{"compound": "LiPdBe2", "space_group": "Fm-3m", "method": "DFT (r2SCAN)", "density [g/cm³]": 5.12, "energy above competing phases [meV/atom]": 82, "cohesive energy [eV/atom]": 3.59, "states at Fermi level [per eV per atom]": 0.30}
{"compound": "Zr5RuSb3", "space_group": "P63/mcm", "method": "DFT (r2SCAN)", "density [g/cm³]": 7.98, "energy above competing phases [meV/atom]": 82, "cohesive energy [eV/atom]": 5.43, "states at Fermi level [per eV per atom]": 0.94}